crystal & symmetry & system & theory & surface relaxation Δz of the outer Te atoms (relative to the slab center, outward positive) [angstrom] & surface relaxation Δz of the outer Ge atoms (relative to the slab center, outward positive) [angstrom] & surface relaxation Δz of the outer Sn atoms (relative to the slab center, outward positive) [angstrom] \\
\hline
ordered Sn$_{0.5}$Ge$_{0.5}$Te & No. 166 & (10$\bar{1}$4)-oriented surface, terminated by SnGeTe$_{2}$ over SnGeTe$_{2}$ & r²SCAN+rVV10 & 0.03 & -0.19 & -0.08 \\